Calculations on negative charge carriers (e⁻) in AuNaTe in P6_3/mmc with r²SCAN with spin–orbit coupling (remark: The undoped crystal's own electrons and holes change the coefficient by 10 μV/K or more up to 10¹⁹ per cm³ at 300 K, up to 10²⁰ at 600 K and up to 10²⁰ at 900 K, and the second set's often at heavier doping and lower temperature too. Those values hang on the overlap, and on giving electrons and holes the same relaxation time. r2SCAN can close a real gap) yield a Seebeck coefficient (1e+18 cm⁻³ doping, 600 K) of -41 μV K⁻¹, a Seebeck coefficient (1e+19 cm⁻³ doping, 600 K) of -48 μV K⁻¹ and a Seebeck coefficient (1e+20 cm⁻³ doping, 600 K) of -62 μV K⁻¹.
With DFT (r2SCAN), we obtain for Heusler SnCo2Sc a phonon free energy at 50 K of 35 meV per atom, a phonon free energy at 100 K of 32 meV per atom, a phonon free energy at 200 K of 17 meV per atom, a phonon free energy at 298 K of -9 meV per atom, a phonon free energy at 600 K of -130 meV per atom and a phonon free energy at 1000 K of -351 meV per atom.
Calculations on electrons in AgAsSe2 in R-3m with HSE06 with spin–orbit coupling yield a Seebeck coefficient (1e+18 cm⁻³ doping, 900 K) of -56 μV K⁻¹, a Seebeck coefficient (1e+19 cm⁻³ doping, 900 K) of -145 μV K⁻¹, a Seebeck coefficient (1e+20 cm⁻³ doping, 900 K) of -244 μV K⁻¹ and a Seebeck coefficient (1e+21 cm⁻³ doping, 900 K) of -106 μV K⁻¹.
Calculations on ordered Hf0.5Ti0.5S2 in P2/m (300 K) with r²SCAN+rVV10 yield a median vg of heat-carrying phonons along the κ_max direction of 2.7 km/s and a median relaxation time of heat-carrying phonons along the highest-κ direction of 7.0 ps.
With r²SCAN with spin–orbit coupling, we obtain for p-type carriers in glaserite-type V2LuK3O8 (remark: The holes are so heavy that they may hop rather than move in bands, which the calculation assumes) a peak thermoelectric power factor per relaxation time at 300 K of 5.4 ×10¹⁰ W/(m K² s), a peak thermoelectric power factor per relaxation time at 600 K of 5.8 ×10¹⁰ W/(m K² s) and a peak thermoelectric power factor per relaxation time at 900 K of 6.3 ×10¹⁰ W/(m K² s).
Calculations on cadmium hydroxide chloride (Cd(OH)Cl) in P6_3mc with r²SCAN+rVV10 yield a maximum phonon frequency of 3719 cm⁻¹, a centroid of the phonon DOS of 581 cm⁻¹, a Debye temp. (from avg. phonon frequency) of 1115 K, a largest phonon band gap of 2907 cm⁻¹, a ZPVE of 108.1 meV per atom and an isochoric specific heat capacity (298 K) of 0.450 J/g·K.
Calculations on Ga5As2PS3 in Pmm2 with r²SCAN with spin–orbit coupling yield a ratio of electrical conductivity to relaxation time at 900 K without doping of 0.00031 ×10¹⁸ per Ω m s.
Calculations on ZrSr2O4 in Pbam (600 K) with DFT (r2SCAN) yield a median mean free path (MFP) of heat-conducting phonons of 11 nm, a median phonon group velocity (heat-carrying modes) of 3.1 km/s and a median heat-carrier lifetime of 3.3 ps.